DFT results

| compound | symmetry | case | theory | remark | result |
|---|---|---|---|---|---|
| cubic BN | F-43m | P-on-B substitution, charge state +2, free-carrier scattering neglected | r2SCAN + T-matrix and Boltzmann transport | this method missed its lab check on dopants that give free carriers; the defect's scattering is probably a little low | threshold defect concentration (lowering the lattice thermal conductivity at 300 K by 10%) 1.1e+19 cm⁻³; threshold defect concentration (lowering the lattice thermal conductivity at 300 K by 50%) 1.9e+20 cm⁻³ |
| rhombohedral ZnInGaO4 | R3m | Sc-on-Zn substitution, modeled as ordered, net charge +1 per defect, ignoring phonon scattering by free carriers, mean over all directions | PBEsol (partly with r2SCAN force constants) + T-matrix and Boltzmann transport | the same calculation in r2SCAN missed its lab check on dopants that give free carriers; the defect's scattering is probably a little low; the real, disordered material conducts heat much less well | threshold defect concentration (lowering the lattice thermal conductivity at 300 K by 10%) 2.7e+20 cm⁻³ |
| wurtzite AlN | P63mc | Sn-on-Al substitution, q = -1, without phonon-carrier scattering, orientational average | r2SCAN + T-matrix and Boltzmann transport | this method missed its lab check on dopants that give free carriers; the defect's scattering is probably a little low | threshold defect concentration (lowering the lattice thermal conductivity at 300 K by 10%) 1.5e+18 cm⁻³; threshold defect concentration (lowering the lattice thermal conductivity at 300 K by 50%) 2.8e+19 cm⁻³ |
| zinc-blende BP | F-43m | Zr-on-B substitution, charge state +1, off-center Zr, free-carrier scattering neglected | PBEsol (partly with r2SCAN force constants) + T-matrix and Boltzmann transport | the same calculation in r2SCAN missed its lab check on dopants that give free carriers; from a small supercell, whose images affect the defect strongly | threshold defect concentration (lowering the lattice thermal conductivity at 300 K by 10%) 8.4e+17 cm⁻³; threshold defect concentration (lowering the lattice thermal conductivity at 300 K by 50%) 1.8e+19 cm⁻³ |
| 4H-SiC | - | Ni interstitial defect, 4H polytype, neutral charge state, directionally averaged | PBEsol (partly with r2SCAN force constants) + T-matrix and Boltzmann transport | the same calculation in r2SCAN missed its lab check; from a small supercell, whose images affect the defect strongly | threshold defect concentration (lowering the lattice thermal conductivity at 300 K by 10%) 2e+18 cm⁻³; threshold defect concentration (lowering the lattice thermal conductivity at 300 K by 50%) 6.3e+19 cm⁻³ |
| alpha-Al2O3 | R-3c | Pt on Al's site, charge +1, no free-carrier scattering, averaged over directions | HSE06 (partly with r2SCAN force constants) + T-matrix and Boltzmann transport | the same calculation in r2SCAN missed its lab check on dopants that give free carriers; the defect's scattering is probably a little low | threshold defect concentration (lowering the lattice thermal conductivity at 300 K by 10%) 1.5e+19 cm⁻³; threshold defect concentration (lowering the lattice thermal conductivity at 300 K by 50%) 2.5e+20 cm⁻³ |
| β-Si3N4 | P63/m | C on N's site, 2c (on the threefold axis) N site, neutral, 1 unpaired electron, averaged over directions | r2SCAN + T-matrix and Boltzmann transport | this method missed its lab check; leaves out scattering by the defect's spin or reorientation; this method makes the pure crystal's conductivity far too high; a defect's relative effect may be much too large | threshold defect concentration (lowering the lattice thermal conductivity at 300 K by 10%) 7.7e+19 cm⁻³ |
| wurtzite ZnO | - | Ca-on-Zn substitution, charge state 0, orientational average | r2SCAN + T-matrix and Boltzmann transport | this method missed its lab check | threshold defect concentration (lowering the lattice thermal conductivity at 300 K by 10%) 3.2e+19 cm⁻³; threshold defect concentration (lowering the lattice thermal conductivity at 300 K by 50%) 5.7e+20 cm⁻³ |
| periclase (MgO) | - | B-on-Mg substitution, charge state -1, off-center B, free-carrier scattering neglected | PBEsol (partly with r2SCAN force constants) + T-matrix and Boltzmann transport | the same calculation in r2SCAN missed its lab check on dopants that give free carriers; the defect's scattering is probably a little low | threshold defect concentration (lowering the lattice thermal conductivity at 300 K by 10%) 1.8e+19 cm⁻³; threshold defect concentration (lowering the lattice thermal conductivity at 300 K by 50%) 2.6e+20 cm⁻³ |
| zinc-blende BAs | - | N interstitial defect, charge state -1, free-carrier scattering neglected | r2SCAN + T-matrix and Boltzmann transport | this method missed its lab check on dopants that give free carriers; rough, as an atom is too loosely held to be harmonic | threshold defect concentration (lowering the lattice thermal conductivity at 300 K by 10%) 8.5e+17 cm⁻³; threshold defect concentration (lowering the lattice thermal conductivity at 300 K by 50%) 9.2e+18 cm⁻³ |
| zinc-blende InAs | F-43m | B on In's site, neutral | HSE06 (partly with r2SCAN force constants) + T-matrix and Boltzmann transport | the same calculation in r2SCAN missed its lab check | threshold defect concentration (lowering the lattice thermal conductivity at 300 K by 10%) 1.4e+19 cm⁻³; threshold defect concentration (lowering the lattice thermal conductivity at 300 K by 50%) 2e+20 cm⁻³ |
| diamond-cubic Ge | Fd-3m | Au interstitial defect, charge state +1, free-carrier scattering neglected | r2SCAN + T-matrix and Boltzmann transport | this method missed its lab check on dopants that give free carriers; rough, as an atom is too loosely held to be harmonic | threshold defect concentration (lowering the lattice thermal conductivity at 300 K by 10%) 2.8e+18 cm⁻³; threshold defect concentration (lowering the lattice thermal conductivity at 300 K by 50%) 6.1e+19 cm⁻³ |